Computed values

Q: What does rev-vdW-DF2 give for AsSb [P2_1/m, #11]?
A: The average DOS within approximately ±0.2 eV of the Fermi level is 0.204 states/eV per atom, the Fermi-surface average of v_F is 6.442 10⁵ m/s and the ΔE relative to C2/m is 90.21 meV atom⁻¹.

Q: What does PBEsol0 give for In4CsI5 [R-3m, #166]?
A: The elastic stiffness constant C33 is 19.24 GPa, the elastic stiffness constant C44 is 12.71 GPa, the Hill-averaged Poisson ratio is 0.328, the isotropic aggregate V_P is 2.252 km/s, the isotropic aggregate V_S is 1.139 km/s and the Debye temperature Θ_D from the average sound velocity is 108.2 K.

Task: estimate the HSE06 hybrid DFT result for ZnCd2PbSe4 [Cm, #8].
Answer: V/N 29.2 Å3/atom

Task: estimate the r2SCAN meta-GGA result for Al4GaLa2Si [Amm2, #38].
Answer: V/N 21.6 Å3/atom

Task: estimate the MACE-MPA-0 (machine-learned potential) result for GaIn3NAs3 [R3m, #160].
Answer: V/N 25.0 Å3/atom

Q: What does HSE06 hybrid DFT give for IrCsS2 [P6_3/mmc, #194]?
A: The Debye temperature Θ_D from the average sound velocity is 290.3 K.

Task: estimate the rev-vdW-DF2 result for ZrHf4S9Te [P3m1, #156] (-1% (0001) biaxial strain).
Answer: average DOS within approximately ±0.4 eV of the Fermi level 0.181 states/eV per atom, strain energy per atom 2.264 meV atom⁻¹ and mean biaxial stress (tension positive) -1.597 GPa

Task: estimate the DFT (PBEsol) result for MnFeGe2 [P4/mmm].
Answer: heat of formation -0.07 eV per atom